Compound  Symmetry  Theory  Result
titanium vanadium carbide (Ti₅VC₃)  Cmmm, no. 65  DFT (r2SCAN)  3d-projected local density of states at the Fermi level per eV per titanium atom 0.77; 3d-projected local density of states at the Fermi level per eV per vanadium atom 0.79; 2p-projected local density of states at the Fermi level per eV per carbon atom 0.054
CaAg₂Ga intermetallic  R-3m, no. 166  DFT (r2SCAN)  3d-projected local density of states at the Fermi level per eV per calcium atom 0.32; 4d-projected local density of states at the Fermi level per eV per silver atom 0.057; 4s-projected local density of states at the Fermi level per eV per gallium atom 0.047; 4p-projected local density of states at the Fermi level per eV per gallium atom 0.70
calcium aluminum nitride (Ca₄AlN)  Cmcm, no. 63  r2SCAN+rVV10  3d-projected local density of states at the Fermi level per eV per calcium atom 0.29; 3p-projected local density of states at the Fermi level per eV per aluminum atom 0.76; 2p-projected local density of states at the Fermi level per eV per nitrogen atom 0.029
RuZn₃ intermetallic  Pm-3m, no. 221  DFT (r2SCAN)  4d-projected local density of states at the Fermi level per eV per ruthenium atom 0.79; 3d-projected local density of states at the Fermi level per eV per zinc atom 0.008
Nb₃Pd intermetallic  Cmmm, no. 65  DFT (r2SCAN)  4d-projected local density of states at the Fermi level per eV per niobium atom 0.81; 4d-projected local density of states at the Fermi level per eV per palladium atom 0.26
BaAg₂In intermetallic  R-3m, no. 166  DFT (r2SCAN)  5d-projected local density of states at the Fermi level per eV per barium atom 0.56; 4d-projected local density of states at the Fermi level per eV per silver atom 0.060; 5s-projected local density of states at the Fermi level per eV per indium atom 0.045; 5p-projected local density of states at the Fermi level per eV per indium atom 0.97
tau-boride B₆Co₂₁Zr₂  -  DFT (r2SCAN)  4d-projected local density of states at the Fermi level per eV per zirconium atom 0.31; 3d-projected local density of states at the Fermi level per eV per cobalt atom 1.16; 2p-projected local density of states at the Fermi level per eV per boron atom 0.18
Gd2Co7-type Ni₇Pr₂  -  DFT (r2SCAN)  5d-projected local density of states at the Fermi level per eV per praseodymium atom 0.36; 3d-projected local density of states at the Fermi level per eV per nickel atom 0.73
Na3B20  Cmmm  DFT (r2SCAN)  2p-projected local density of states at the Fermi level per eV per boron atom 0.093
cadmium gallium bismuth sulfide (CdGa₄Bi₄S)  R3m, no. 160  r2SCAN+rVV10  4d-projected local density of states at the Fermi level per eV per cadmium atom 0.00; 4s-projected local density of states at the Fermi level per eV per gallium atom 0.001; 4p-projected local density of states at the Fermi level per eV per gallium atom 0.011; 6s-projected local density of states at the Fermi level per eV per bismuth atom 0.00; 6p-projected local density of states at the Fermi level per eV per bismuth atom 0.031; 3p-projected local density of states at the Fermi level per eV per sulfur atom 0.001
FeCo₆ intermetallic  I4/mmm, no. 139  DFT (r2SCAN)  3d-projected local density of states at the Fermi level per eV per iron atom 0.35; 3d-projected local density of states at the Fermi level per eV per cobalt atom 0.77
La₅Co₂Zn intermetallic  I4/mcm, no. 140  DFT (r2SCAN)  5d-projected local density of states at the Fermi level per eV per lanthanum atom 0.76; 4f-projected local density of states at the Fermi level per eV per lanthanum atom 0.097; 3d-projected local density of states at the Fermi level per eV per cobalt atom 0.57; 3d-projected local density of states at the Fermi level per eV per zinc atom 0.007
lanthanum nickel aluminum nitride (LaNiAlN)  P4/nmm, no. 129  DFT (r2SCAN)  5d-projected local density of states at the Fermi level per eV per lanthanum atom 0.34; 4f-projected local density of states at the Fermi level per eV per lanthanum atom 0.063; 3d-projected local density of states at the Fermi level per eV per nickel atom 0.45; 3p-projected local density of states at the Fermi level per eV per aluminum atom 0.28; 2p-projected local density of states at the Fermi level per eV per nitrogen atom 0.14
Gd₆Co₂Al intermetallic  Immm, no. 71  DFT (r2SCAN)  5d-projected local density of states at the Fermi level per eV per gadolinium atom 0.54; 4f-projected local density of states at the Fermi level per eV per gadolinium atom 0.020; 3d-projected local density of states at the Fermi level per eV per cobalt atom 0.35; 3p-projected local density of states at the Fermi level per eV per aluminum atom 0.43
barium lanthanum nickel oxide (BaLaNiO₄)  I4mm, no. 107  r2SCAN+U  5d-projected local density of states at the Fermi level per eV per barium atom 0.013; 5d-projected local density of states at the Fermi level per eV per lanthanum atom 0.014; 4f-projected local density of states at the Fermi level per eV per lanthanum atom 0.005; 3d-projected local density of states at the Fermi level per eV per nickel atom 0.19; 2p-projected local density of states at the Fermi level per eV per oxygen atom 0.15
Hf6CP2  P21/c  DFT (r2SCAN)  5d-projected local density of states at the Fermi level per eV per hafnium atom 0.66; 2p-projected local density of states at the Fermi level per eV per carbon atom 0.087; 3p-projected local density of states at the Fermi level per eV per phosphorus atom 0.075
Pt₃In₂Sn intermetallic  Cmcm, no. 63  DFT (r2SCAN)  5d-projected local density of states at the Fermi level per eV per platinum atom 0.18; 5s-projected local density of states at the Fermi level per eV per indium atom 0.077; 5p-projected local density of states at the Fermi level per eV per indium atom 0.34; 5s-projected local density of states at the Fermi level per eV per tin atom 0.069; 5p-projected local density of states at the Fermi level per eV per tin atom 0.43
lanthanum zirconium nickel boride (LaZrNi₈B₂)  P6/mmm, no. 191  DFT (r2SCAN)  5d-projected local density of states at the Fermi level per eV per lanthanum atom 0.27; 4f-projected local density of states at the Fermi level per eV per lanthanum atom 0.034; 4d-projected local density of states at the Fermi level per eV per zirconium atom 0.70; 3d-projected local density of states at the Fermi level per eV per nickel atom 0.41; 2p-projected local density of states at the Fermi level per eV per boron atom 0.24
Ba₃Rh₂Zn₄ intermetallic  C2/m, no. 12  DFT (r2SCAN)  5d-projected local density of states at the Fermi level per eV per barium atom 0.54; 4d-projected local density of states at the Fermi level per eV per rhodium atom 0.36; 3d-projected local density of states at the Fermi level per eV per zinc atom 0.007
sodium scandium chloride (NaSc₃Cl₈)  R-3m, no. 166  r2SCAN+rVV10  3d-projected local density of states at the Fermi level per eV per scandium atom 0.88; 3p-projected local density of states at the Fermi level per eV per chlorine atom 0.032
CuAgSn4  C2/c  DFT (r2SCAN)  3d-projected local density of states at the Fermi level per eV per copper atom 0.089; 4d-projected local density of states at the Fermi level per eV per silver atom 0.056; 5s-projected local density of states at the Fermi level per eV per tin atom 0.077; 5p-projected local density of states at the Fermi level per eV per tin atom 0.41
ZrPtAuZn intermetallic  F-43m, no. 216  DFT (r2SCAN)  4d-projected local density of states at the Fermi level per eV per zirconium atom 1.02; 5d-projected local density of states at the Fermi level per eV per platinum atom 0.28; 5d-projected local density of states at the Fermi level per eV per gold atom 0.13; 3d-projected local density of states at the Fermi level per eV per zinc atom 0.006
TiMn6Ge6  P6/mmm  DFT (r2SCAN)  3d-projected local density of states at the Fermi level per eV per titanium atom 0.94; 3d-projected local density of states at the Fermi level per eV per manganese atom 0.33; 4s-projected local density of states at the Fermi level per eV per germanium atom 0.018; 4p-projected local density of states at the Fermi level per eV per germanium atom 0.13
AuZn₁₂Ga₆ intermetallic  R-3, no. 148  DFT (r2SCAN)  5d-projected local density of states at the Fermi level per eV per gold atom 0.055; 3d-projected local density of states at the Fermi level per eV per zinc atom 0.009; 4s-projected local density of states at the Fermi level per eV per gallium atom 0.093; 4p-projected local density of states at the Fermi level per eV per gallium atom 0.41
Y₃Rh₂ intermetallic  I4/mcm, no. 140  DFT (r2SCAN)  4d-projected local density of states at the Fermi level per eV per yttrium atom 0.64; 4d-projected local density of states at the Fermi level per eV per rhodium atom 0.21
strontium palladium phosphide (SrPd₂P₄)  Fddd, no. 70  DFT (r2SCAN)  4d-projected local density of states at the Fermi level per eV per strontium atom 0.15; 4d-projected local density of states at the Fermi level per eV per palladium atom 0.36; 3p-projected local density of states at the Fermi level per eV per phosphorus atom 0.32
ScMgAuAl intermetallic  F-43m, no. 216  DFT (r2SCAN)  3d-projected local density of states at the Fermi level per eV per scandium atom 0.51; 5d-projected local density of states at the Fermi level per eV per gold atom 0.093; 3p-projected local density of states at the Fermi level per eV per aluminum atom 0.36
Y₃ScAg₄ intermetallic  P4/mmm, no. 123  DFT (r2SCAN)  4d-projected local density of states at the Fermi level per eV per yttrium atom 0.77; 3d-projected local density of states at the Fermi level per eV per scandium atom 0.97; 4d-projected local density of states at the Fermi level per eV per silver atom 0.056
ScTe  P-6m2  r2SCAN+rVV10  3d-projected local density of states at the Fermi level per eV per scandium atom 0.56; 5s-projected local density of states at the Fermi level per eV per tellurium atom 0.002; 5p-projected local density of states at the Fermi level per eV per tellurium atom 0.023
ZnGa₃Al₁₂ intermetallic  P4/mmm, no. 123  DFT (r2SCAN)  3d-projected local density of states at the Fermi level per eV per zinc atom 0.018; 4s-projected local density of states at the Fermi level per eV per gallium atom 0.12; 4p-projected local density of states at the Fermi level per eV per gallium atom 0.21; 3p-projected local density of states at the Fermi level per eV per aluminum atom 0.22
Y₄CoGa intermetallic  C2/c, no. 15  DFT (r2SCAN)  4d-projected local density of states at the Fermi level per eV per yttrium atom 0.66; 3d-projected local density of states at the Fermi level per eV per cobalt atom 0.33; 4s-projected local density of states at the Fermi level per eV per gallium atom 0.021; 4p-projected local density of states at the Fermi level per eV per gallium atom 0.36
silver indium sulfide (AgInS₂)  Pmn2₁, no. 31  r2SCAN+rVV10  4d-projected local density of states at the Fermi level per eV per silver atom 0.036; 5s-projected local density of states at the Fermi level per eV per indium atom 0.005; 5p-projected local density of states at the Fermi level per eV per indium atom 0.003; 3p-projected local density of states at the Fermi level per eV per sulfur atom 0.039